Computed values

| Formula | Space group | System | Method | Result |
|---|---|---|---|---|
| PbHf₂SiO₈ | I4̄2m, no. 121 | - | r2SCAN meta-GGA | net magnetization 0.00 μ_B/atom |
| Ba₄NiO₅ | I4/m, no. 87 | - | r2SCAN meta-GGA | calculated minimum direct energy gap 1.77 eV |
| Hf₂Ti₂C₃As | P6₃/mmc, no. 194 | - | r2SCAN meta-GGA | net magnetization 0.00 μ_B/atom |
| RuPtBi6 | Pmn21 | - | r2SCAN meta-GGA | atomic volume 28.3 Å^3/atom |
| MnPtB | Cmcm | - | r2SCAN meta-GGA | atomic volume 11.6 Å^3/atom |
| Th₃AsN₃ | P4₂/mnm, no. 136 | neutral V(N) defect | r2SCAN meta-GGA | vacancy-induced change in total magnetic moment 1 μB |
| Ti₃(AsO₄)₄ | Fd3̄, no. 203 | neutral V(O) defect | HSE06 hybrid DFT | vacancy-induced change in total magnetic moment 0.00 μB |
| Li₅Mo₇N₁₂ | C2/m, no. 12 | face: (0 0 1) | r2SCAN meta-GGA | (001) surface energy (lowest-energy termination) 0.23 J/m2 |